Calculations on monoclinic Nb5V4O12 [Pm] with r²SCAN+U yield a maximum on-site magnetic moment of 2.20 μ_B, a saturation magnetic polarisation J_s of 0.00 T and a ferromagnetic stabilization energy relative to the lowest competing magnetic order of -142 meV per magnetic atom. With r²SCAN+rVV10, we obtain for YMnTe4 [P4/nmm] a maximum on-site magnetic moment of 4.18 μ_B, a saturation magnetic polarisation J_s of 0.00 T, an abs(P(E_F)) of 0.00 % and a ferromagnetic stabilization energy relative to the lowest competing magnetic order of -396 meV per magnetic atom. With r²SCAN+U, we obtain for orthoferrite SmFeO3 (remark: 4f moments left out) a maximum on-site magnetic moment of 3.93 μ_B, a saturation magnetic polarisation J_s of 0.00 T and a ferromagnetic stabilization energy relative to the lowest competing magnetic order of -218 meV per magnetic atom. As measured, it has a saturation magnetisation of 0.008394 T (weak ferromagnetism of canted antiferromagnet). Calculations on MnPd2 [Pnma] with r²SCAN yield a maximum on-site magnetic moment of 4.16 μ_B, a saturation magnetic polarisation J_s of 0.00 T, an abs(P(E_F)) of 0.00 % and a ferromagnetic stabilization energy relative to the lowest competing magnetic order of -88 meV per magnetic atom. When it is measured, the ordered moment is 4 μB (orthorhombic, powder, for Mn, sample with 32 at% Mn, neutron diffraction).